{"formula": "gaseous Co(EtCp)(OH)⁺", "case": "singlet, cation of: (ethylcyclopentadienyl)(hydroxo)cobalt", "xc": "PBE0-D3(BJ)//ωB97X-D3(BJ)", "remark": "a ground state's spin is unsure", "electronic energy difference E(quintet) − E(singlet) [eV]": 0.29}